Q: What does DFT-PBEsol give for LiZrPt2 [Fm-3m] (at 4 GPa)?
A: The N(E) within ~0.2 eV of EF is 0.466 states/eV per atom and the mean carrier speed at the Fermi energy is 7.581 10⁵ m/s.

Q: What does WC give for ReFe3N [Pm-3m]?
A: The N(E) within ~0.2 eV of EF is 1.393 states/eV per atom, the degree of spin polarisation around EF is 48.17 % and the highest spin magnetic moment among all atomic sites is 1.368 μ_B.

Task: estimate the PBE+SOC result for TaP [P-6m2].
Answer: N(E) within ~0.2 eV of EF 0.139 states/eV per atom

Q: What does DFT (LDA) give for Sr2HfNbO6 [P4/mmm, #123]?
A: The N(E) within ~0.2 eV of EF is 0.202 states/eV per atom.